PBEsol gives a single silicon impurity atom in C3 Ga1 V4 (space group P6_3/mmc, no. 194) an enthalpy of solution of Si substituting for C of 3.19 eV, an E_sol(Si_C) at the solubility limit of 3.57 eV and a volume change per Si atom substituting for C of 10.0 Å^3.